Simulation summary

(010) AgGaSr2 surface (Amm2), d_slab = 6.8 Å / HISS (remark: doubtful: it includes the strain energy of another functional's geometry) / surface energy 0.59 J/m2
(100) AlNi7 surface (I4/mmm), d_slab = 5.2 Å / PET-OMat-S (machine-learned potential) / surface energy 2.37 J/m2